Computed values

rock-salt TaC [Fm-3m], at 7.5 GPa
functional: LDA
remark: without LO-TO splitting
highest phonon wavenumber at q = 0 (without LO–TO splitting): 591 cm-1

cubic cadmium difluoride
functional: LDA
m$_{e}$*: 0.37 m0
measured: electron mass 0.4 m_e

InCu$_{2}$Sb [#187]
functional: PET-OMat-S (machine-learned potential)
volume: 19.1 A^3/atom

KYS$_{2}$ [#166], -0.75% biaxial strain in the (0001) plane
functional: PBEsol
Debye temperature from elastic constants: 350.0 K

ZnLa [#221]
functional: r2SCAN
electronic DOS in a window of about ±0.2 eV centered on the Fermi energy: 0.992 states/eV per atom
⟨v$_{F}$⟩: 4.012 10⁵ m/s
polycrystalline shear modulus in the Voigt-Reuss-Hill approximation: 27.25 GPa
E$_{Hill}$: 68.92 GPa
elastic stiffness constant C$_{11}$: 71.93 GPa
elastic stiffness constant C$_{12}$: 37.20 GPa

InGa2PBi2 [I-4m2]
functional: PBEsol
E$_{f}$: 0.03 eV atom⁻¹

Ta$_{2}$WN$_{3}$ [#174]
functional: PBEsol
bulk resistivity at room temperature: 36.5 μΩ-cm

ordered Cd$_{0.5}$Zn$_{0.5}$S [#186], on the lattice of HgZnS2
functional: PBEsol
calculated band-gap energy: 1.26 eV

AlZrC2 [R-3m]
functional: SevenNet-0 (machine-learned potential)
elastic stiffness constant C$_{44}$: 83.30 GPa
VRH Poisson's ratio: 0.261
speed of sound (longitudinal, polycrystalline): 8.036 km/s
polycrystalline transverse sound velocity: 4.573 km/s
Debye temperature from elastic constants: 669.9 K

gallium monoarsenide (GaAs)
functional: PBEsol
polycrystalline shear modulus in the Voigt-Reuss-Hill approximation: 42.96 GPa
E$_{Hill}$: 106.9 GPa
elastic stiffness constant C$_{11}$: 109.7 GPa
elastic stiffness constant C$_{12}$: 49.86 GPa
elastic stiffness constant C$_{44}$: 54.73 GPa
measured: shear modulus 46.6 GPa, Young's modulus 124 GPa, C11 118.8 GPa (single crystal, 298 K, adiabatic), C12 53.8 GPa (zinc blende, 300 K), C44 59.4 GPa (zinc blende)

Sc$_{2}$PC$_{2}$ [#139]
functional: r²SCAN+rVV10
E$_{f}$: -0.61 eV atom⁻¹

α-Zr [P63/mmc], +2% biaxial strain in the (0001) plane, other dimensions held
functional: r2SCAN
electronic DOS in a window of about ±0.2 eV centered on the Fermi energy: 0.847 states/eV per atom
⟨v$_{F}$⟩: 3.478 10⁵ m/s
intraband plasma frequency ω$_{p}$ (isotropic average): 3.973 eV
in-plane Drude plasma frequency: 3.891 eV
Drude plasma energy ħω_p along the c axis: 4.133 eV
direction-averaged ρλ: 14.87 10⁻¹⁶ Ω m²

ordered Sr$_{0.5}$Ca$_{0.5}$ [#123]
functional: r2SCAN
volume: 49.8 A^3/atom

cubic Laves phase ZrZn$_{2}$
functional: LDA
electronic DOS in a window of about ±0.2 eV centered on the Fermi energy: 1.204 states/eV per atom

β-LiAl [Fd-3m], at 5 GPa
functional: revPBE
electronic DOS in a window of about ±0.2 eV centered on the Fermi energy: 0.161 states/eV per atom
⟨v$_{F}$⟩: 5.326 10⁵ m/s

SnCdSe$_{2}$ [#166]
functional: PET-OMAD-S (machine-learned potential)
elastic stiffness constant C$_{44}$: 29.07 GPa
VRH Poisson's ratio: 0.330
speed of sound (longitudinal, polycrystalline): 3.677 km/s
polycrystalline transverse sound velocity: 1.851 km/s
Debye temperature from elastic constants: 213.3 K